DFT results

formula  symmetry  case  method  remark  result
rhombohedral Ag2Ge2O3  R-3m  at 1.5 GPa  DFT (PBEsol)  -  lowest ω_opt(Γ) (< 0 if imaginary) -121.3 cm-1
PbSi5C6  P3m1  -  PET-OMat-S (machine-learned potential)  -  lowest ω_opt(Γ) (< 0 if imaginary) 67.66 cm-1
HfSiC2  P63mc  -  MACE-MPA-0 (machine-learned potential)  -  lowest ω_opt(Γ) (< 0 if imaginary) 28.36 cm-1
trigonal ordered Cd0.25Hg0.25Zn0.5S  P3m1  at 2 GPa  DFT (PBE)  -  lowest ω_opt(Γ) (< 0 if imaginary) 23.76 cm-1
rhombohedral FePd4  R-3m  -  EAM (force field)  -  lowest ω_opt(Γ) (< 0 if imaginary) 54.09 cm-1
hcp Y  P63/mmc  +1.5% uniaxial strain along [11-20]  BLYP  -  lowest ω_opt(Γ) (< 0 if imaginary) 84.36 cm-1
BaHfO2S  P4/mmm  -  SevenNet-0 (machine-learned potential)  -  lowest ω_opt(Γ) (< 0 if imaginary) -77.11 cm-1
cubic B4N3P  P-43m  -  DFT (PBE)  -  lowest ω_opt(Γ) (< 0 if imaginary) 481.1 cm-1; average high-frequency dielectric constant 6.101; orientationally averaged refractive index in the long-wavelength limit 2.470; refractive index difference n_e − n_o 0.000
S2Zr  -  ultrathin sheet, biaxially strained in plane by +1%  DFT (PBE)  -  lowest ω_opt(Γ) (< 0 if imaginary) 142.3 cm-1
cubic ReRuV2  Fm-3m  using the Ta2ReRu cell parameters  PET-OMat-S (machine-learned potential)  -  lowest ω_opt(Γ) (< 0 if imaginary) 32.36 cm-1
Janus SSeSn  P3m1  -1.5% isotropic strain within the (0001) plane  PBE+D3(BJ)  -  lowest ω_opt(Γ) (< 0 if imaginary) 143.1 cm-1
hexagonal ordered Ta0.4Nb0.6C  P-6m2  -  PET-OMat-S (machine-learned potential)  -  lowest ω_opt(Γ) (< 0 if imaginary) 49.98 cm-1
OSn  -  ultrathin sheet, biaxially strained in plane by +0.5%  DFT-LDA  -  lowest ω_opt(Γ) (< 0 if imaginary) 95.89 cm-1
rhombohedral BaS3Ti  R3m  -  DFT (PBEsol)  -  lowest ω_opt(Γ) (< 0 if imaginary) 77.36 cm-1
PbTe  -  sheet  DFT-LDA  -  lowest ω_opt(Γ) (< 0 if imaginary) 34.92 cm-1
hexagonal ordered Sn0.5Ge0.5  P63mc  uniaxially strained by +0.8% along [11-20]  DFT-LDA  -  lowest ω_opt(Γ) (< 0 if imaginary) 39.54 cm-1
Sc2GaN3  Immm  +3.6% uniaxial strain along [100], other dimensions held  DFT (PBEsol)  -  lowest ω_opt(Γ) (< 0 if imaginary) 86.66 cm-1
tetragonal ordered GaP0.5As0.5  P-4m2  -  GFN1-xTB (tight binding)  -  lowest ω_opt(Γ) (< 0 if imaginary) 59.41 cm-1
trigonal ordered CuIn0.5Al0.5O2  P-3m1  using the Cu2GaAlO4 cell parameters  DFT (PBE)  -  lowest ω_opt(Γ) (< 0 if imaginary) 26.69 cm-1
rhombohedral AlBi2O6Sc  R3  -  SevenNet-l3i5 (machine-learned potential)  -  lowest ω_opt(Γ) (< 0 if imaginary) 76.77 cm-1
trigonal ordered ZnSe0.5Te0.5  P3m1  +3% [11-20]/[1-100] shear strain  DFT (PBE)  -  lowest ω_opt(Γ) (< 0 if imaginary) 43.51 cm-1
tetragonal ordered Sn0.25Si0.75  P-4m2  using the GeSi3 cell parameters  DFT (PBEsol)  -  lowest ω_opt(Γ) (< 0 if imaginary) 35.51 cm-1
cubic ordered FeHg0.5Cd0.5  Fm-3m  -  MACE-MPA-0 (machine-learned potential)  not the ground state  lowest ω_opt(Γ) (< 0 if imaginary) 78.28 cm-1
WNi  P4/mmm  -  DFT-LDA  -  lowest ω_opt(Γ) (< 0 if imaginary) 168.2 cm-1